DFT results

formula  space group  system  theory  remark  result
4Hb-TaSe₂  -  -  HISS  -  electronic DOS in a window of about ±0.4 eV centered on the Fermi energy 0.447 states/eV per atom
rhombohedral Ir₂SrBa₇S₁₂  #155  -  r2SCAN meta-GGA  doubtful: the average over energy may be far from the value at the Fermi level itself, and can even change the other way  electronic DOS in a window of about ±0.4 eV centered on the Fermi energy 0.595 states/eV per atom
rhombohedral CrAgTe₂(11-20) surface  #166  thickness t = 7.9 Å  MGGAC  -  maximum local spin moment 3.533 Bohr magnetons
tetragonal Mo₂NbTa  #123  -  r2SCAN meta-GGA  -  electronic DOS in a window of about ±0.4 eV centered on the Fermi energy 0.677 states/eV per atom
rhombohedral Fe₂O₃  #167  oxygen-site phosphorus (PO), 1 of 24 replaced  HISS  doubtful: the cells may be in different spin or electronic states, so their differences needn't come from the stated change  cell spin magnetic moment 57 Bohr magnetons
orthorhombic GeAs₂  #55  2D sheet, 1L nanosheet  PBEsol+D3(BJ)  -  IP 5.20 eV
Zr2TiSn2Se10  C2/m  neutral Se vacancy (next to 1 Ti and 2 Zr), 30-atom cell, from the pure elements  DFT-LDA  -  energy of formation 2.43 eV
cubic CrLaCl₆  #225  -  RS-DDH  -  maximum local spin moment 2.849 Bohr magnetons
orthorhombic GaRh₅Y₆(001) surface  #71  thickness t = 21.7 Å  vdW-DF-C09  -  calculated electronic band gap 0.00 eV
rhombohedral HfCuNS(11-20) surface  #166  thickness t = 3.6 Å  r2SCAN+D3(BJ)-ATM  -  surface energy σ 1.33 J/m^2
monoclinic NiFeSe₄  #12  -  HSEsol  -  maximum local spin moment 2.677 Bohr magnetons
orthorhombic Ti₃ZrN₂  #38  neutral nitrogen vacancy (VN) (next to 5 Ti and 1 Zr), 24-atom host supercell, chemical potentials taken from the elemental phases  DFT (PBEsol)  -  energy of formation 4.60 eV
cubic Cu₂ScMg  #225  magnesium-site cadmium (CdMg), 1 of 8 replaced  DFT (PBEsol)  -  energy of substitution -0.04 eV
AgC2O2  P21/c  P substituting for C (site 2 of 2), 12.5% P  r2SCAN meta-GGA  -  calculated widest DOS gap near the Fermi level EF 0.274 eV; calculated E_LUMO − E_HOMO 0.000 eV
hexagonal AlTa₄C₃  #194  carbon-site phosphorus (PC) (site 2 of 2), 4.17% P doping  r2SCAN meta-GGA  -  electronic DOS in a window of about ±0.4 eV centered on the Fermi energy 0.314 states/eV per atom
triclinic Cr₃TlSe₅  #2  chromium-site manganese (MnCr) (site 3 of 4), 1 of 12 replaced  HSE06 hybrid DFT  -  electronic DOS in a window of about ±0.4 eV centered on the Fermi energy 0.113 states/eV per atom; spin polarisation near the Fermi level 88.36 %; cell spin magnetic moment 37 Bohr magnetons; maximum local spin moment 4.278 Bohr magnetons
hexagonal VGe₂  #180  -  OFR2  -  electronic DOS in a window of about ±0.4 eV centered on the Fermi energy 0.516 states/eV per atom
tetragonal VNbO₅  #129  neutral vanadium vacancy (Vac_{V}), 28-atom host supercell  r2SCAN meta-GGA  -  calculated widest DOS gap near the Fermi level EF 0.440 eV; calculated E_LUMO − E_HOMO 0.440 eV
orthorhombic Co₆FeMn₅  #65  neutral manganese vacancy (VMn) (site 1 of 3), 36-atom host supercell  r2SCAN meta-GGA  -  electronic DOS in a window of about ±0.4 eV centered on the Fermi energy 0.698 states/eV per atom; spin polarisation near the Fermi level 27.68 %; cell spin magnetic moment 81.53 Bohr magnetons; maximum local spin moment 3.292 Bohr magnetons
monoclinic Ga₂InP₃(100) surface  #5  thickness t = 17.7 Å  DFT (PBEsol)  -  EA 4.11 eV
HfTi2C2N  I4mm  neutral C vacancy (next to 4 Hf and 2 Ti), 30-atom cell, from the pure elements  SevenNet-l3i5 (machine-learned potential)  -  energy of formation 1.06 eV
orthorhombic CoRu₂Sc₃(010) surface  #65  thickness t = 6.6 Å  DFT (PBEsol)  -  work function φ 4.38 eV
MgCu2SiSSe3  Cm  Te substituting for S, 1 in 4  DFT (PBEsol)  -  calculated widest DOS gap near the Fermi level EF 0.781 eV; calculated E_LUMO − E_HOMO 0.781 eV
tetragonal RuMo₂V₃  #123  -  DFT (PBEsol)  -  formation energy per atom -0.20 eV atom⁻¹